interstitial H near the interface of amorphous Al2O3 on amorphous Si3N4, 0.5 Å into the amorphous Al2O3 from interface 2, bonded to 1 O at charge +1, bonded to 2 Al at charge -1 by HISS (remark: one site in one model; shallow levels aren't counted; its depth differs with its charge) -> equilibrium trap charge state with EF at Ev of a-Si3N4 1 e, stable charge state with the Fermi level at the conduction band minimum of a-Si3N4 -1 e